DFT results

formula; space group; theory; E_f [eV atom⁻¹]
GaAl₂F₉; P4/mmm, tetragonal; PBEsol; -3.29